Calculated properties

[r2SCAN] Ba6MgZn2 (space group Immm): magnetisation = 0.015 T, spin polarisation at Fermi level = -7 %
[r²SCAN+U] La4CoMn3O12 (space group P-1): magnetisation = 0.68 T